DFT results

gas-phase reaction ZrCp(NMe2)3 + H2O → Zr(NMe2)3(OH) + CpH | CCSD(T)//PBE0-D3(BJ) (remark: not checked against measurements) | reaction enthalpy at 298 K: 31.3 kJ/mol
ReF6 + SiH4 → Re(SiH3)F5 + HF (silylation, gas phase) | CCSD(T)//ωB97X-D3(BJ) (remark: not checked against measurements; strong spin-orbit coupling is left out) | reaction enthalpy at 298 K: 34.8 kJ/mol